Simulation summary

C14H14N6O (space group Cc) by r2SCAN+SOC -> VB spin splitting 0.00 meV, conduction-band spin splitting Δc 0.00 meV
C7H12ClNO3S (space group P-1) by r2SCAN+SOC -> VB spin splitting 0.00 meV, linear spin-splitting coefficient for holes 0.00 eV Å, conduction-band spin splitting Δc 0.00 meV, linear spin-splitting coefficient of the conduction band 0.00 eV Å
LiAcI4 (space group C2/m) by r2SCAN+SOC -> VB spin splitting 0.00 meV, linear spin-splitting coefficient for holes 0.00 eV Å, conduction-band spin splitting Δc 0.00 meV, linear spin-splitting coefficient of the conduction band 0.00 eV Å
hexagonal lanthanum(III) chloride by r2SCAN+SOC -> VB spin splitting 0.00 meV, linear spin-splitting coefficient for holes 0.00 eV Å, conduction-band spin splitting Δc 0.00 meV, linear spin-splitting coefficient of the conduction band 0.00 eV Å
MgHg2S3 (space group Imm2) by r2SCAN+SOC -> VB spin splitting 15 meV, linear spin-splitting coefficient for holes 0.62 eV Å, conduction-band spin splitting Δc 0.00 meV, linear spin-splitting coefficient of the conduction band 0.14 eV Å
KSrNb2O6F (space group Immm) by r2SCAN+SOC -> VB spin splitting 0.00 meV, linear spin-splitting coefficient for holes 0.00 eV Å, conduction-band spin splitting Δc 0.00 meV, linear spin-splitting coefficient of the conduction band 0.00 eV Å
NaP7 (space group I41/acd) by r2SCAN+SOC -> VB spin splitting 0.00 meV, linear spin-splitting coefficient for holes 0.00 eV Å, conduction-band spin splitting Δc 0.00 meV, linear spin-splitting coefficient of the conduction band 0.00 eV Å
RbPaOSe2 (space group P2_1/m) by r2SCAN+SOC -> VB spin splitting 0.00 meV, linear spin-splitting coefficient for holes 0.00 eV Å, conduction-band spin splitting Δc 0.00 meV, linear spin-splitting coefficient of the conduction band 0.00 eV Å
C26H24N2NiO2S4 (space group P-1) by r2SCAN+SOC -> VB spin splitting 0.00 meV, linear spin-splitting coefficient for holes 0.00 eV Å, conduction-band spin splitting Δc 0.00 meV, linear spin-splitting coefficient of the conduction band 0.00 eV Å
NaBBr3 (space group P2_1/c) by r2SCAN+SOC -> VB spin splitting 0.00 meV, linear spin-splitting coefficient for holes 0.00 eV Å, conduction-band spin splitting Δc 0.00 meV, linear spin-splitting coefficient of the conduction band 0.00 eV Å
Zn2PtO4 (space group P4_322) by r2SCAN+SOC -> VB spin splitting 11 meV, linear spin-splitting coefficient for holes 0.09 eV Å, conduction-band spin splitting Δc 6 meV
C16H18O3 (space group P2_1) by r2SCAN+SOC -> VB spin splitting 0.00 meV, conduction-band spin splitting Δc 0.00 meV
KLi2LaCl6 (space group R3) by r2SCAN+SOC -> VB spin splitting 11 meV, linear spin-splitting coefficient for holes 0.10 eV Å, conduction-band spin splitting Δc 8 meV
Ag2HgSiSe2S2 (space group Fmm2) by r2SCAN+SOC -> VB spin splitting 0.00 meV, conduction-band spin splitting Δc 0.00 meV, linear spin-splitting coefficient of the conduction band 0.35 eV Å
Ga2Br2Cl (space group P-1) by r2SCAN+SOC -> VB spin splitting 0.00 meV, linear spin-splitting coefficient for holes 0.00 eV Å, conduction-band spin splitting Δc 0.00 meV, linear spin-splitting coefficient of the conduction band 0.00 eV Å
KAsS3 (space group P2_1) by r2SCAN+SOC -> VB spin splitting 38 meV, conduction-band spin splitting Δc 32 meV
rubidium hydroxide (RbOH) (space group Cmc2_1) by r2SCAN+SOC -> VB spin splitting 0.00 meV, conduction-band spin splitting Δc 0.00 meV
CsRb3I4 (space group Cmmm) by r2SCAN+SOC -> VB spin splitting 0.00 meV, linear spin-splitting coefficient for holes 0.00 eV Å, conduction-band spin splitting Δc 0.00 meV, linear spin-splitting coefficient of the conduction band 0.00 eV Å
Ti2Ni2GaBi (space group I-42d) by r2SCAN+SOC -> VB spin splitting 2 meV, conduction-band spin splitting Δc 11 meV, linear spin-splitting coefficient of the conduction band 0.25 eV Å
C9H13N3O3 (space group P-1) by r2SCAN+SOC -> VB spin splitting 0.00 meV, linear spin-splitting coefficient for holes 0.00 eV Å, conduction-band spin splitting Δc 0.00 meV, linear spin-splitting coefficient of the conduction band 0.00 eV Å
Y2ZrS5 (space group Cmcm) by r2SCAN+SOC -> VB spin splitting 0.00 meV, linear spin-splitting coefficient for holes 0.00 eV Å, conduction-band spin splitting Δc 0.00 meV, linear spin-splitting coefficient of the conduction band 0.00 eV Å
Cs2AgAuBr2Cl4 (space group I4/mmm) by r2SCAN+SOC -> VB spin splitting 0.00 meV, linear spin-splitting coefficient for holes 0.00 eV Å, conduction-band spin splitting Δc 0.00 meV, linear spin-splitting coefficient of the conduction band 0.00 eV Å
CeNbO4Cl (space group C2/m) by r2SCAN+SOC -> VB spin splitting 0.00 meV, linear spin-splitting coefficient for holes 0.00 eV Å, conduction-band spin splitting Δc 0.00 meV, linear spin-splitting coefficient of the conduction band 0.00 eV Å
AuPa(PO4)2 (space group C2/m) by r2SCAN+SOC -> VB spin splitting 0.00 meV, linear spin-splitting coefficient for holes 0.00 eV Å, conduction-band spin splitting Δc 0.00 meV, linear spin-splitting coefficient of the conduction band 0.00 eV Å
Rb2Bi(IO3)5 (space group Aem2) by r2SCAN+SOC -> VB spin splitting 0.00 meV, conduction-band spin splitting Δc 46 meV, linear spin-splitting coefficient of the conduction band 0.26 eV Å
Sr2(CN2)F2 (space group P-3m1) by r2SCAN+SOC -> VB spin splitting 0.00 meV, linear spin-splitting coefficient for holes 0.00 eV Å, conduction-band spin splitting Δc 0.00 meV, linear spin-splitting coefficient of the conduction band 0.00 eV Å
Li16Ta2ON8 (space group R-3) by r2SCAN+SOC -> VB spin splitting 0.00 meV, linear spin-splitting coefficient for holes 0.00 eV Å, conduction-band spin splitting Δc 0.00 meV, linear spin-splitting coefficient of the conduction band 0.00 eV Å
Sr2AuBi (space group Fm-3m) by r2SCAN+SOC -> VB spin splitting 0.00 meV, linear spin-splitting coefficient for holes 0.00 eV Å, conduction-band spin splitting Δc 0.00 meV, linear spin-splitting coefficient of the conduction band 0.00 eV Å
LiAgPa2S6 (space group R3) by r2SCAN+SOC -> VB spin splitting 22 meV, conduction-band spin splitting Δc 18 meV, linear spin-splitting coefficient of the conduction band 0.18 eV Å
C14H16O2 (space group P-1) by r2SCAN+SOC -> VB spin splitting 0.00 meV, linear spin-splitting coefficient for holes 0.00 eV Å, conduction-band spin splitting Δc 0.00 meV, linear spin-splitting coefficient of the conduction band 0.00 eV Å
silver hexafluorophosphate (AgPF6) (space group R-3) by r2SCAN+SOC -> VB spin splitting 0.00 meV, linear spin-splitting coefficient for holes 0.00 eV Å, conduction-band spin splitting Δc 0.00 meV, linear spin-splitting coefficient of the conduction band 0.00 eV Å
K2SrMgCl6 (space group P2_1/c) by r2SCAN+SOC -> VB spin splitting 0.00 meV, linear spin-splitting coefficient for holes 0.00 eV Å, conduction-band spin splitting Δc 0.00 meV, linear spin-splitting coefficient of the conduction band 0.00 eV Å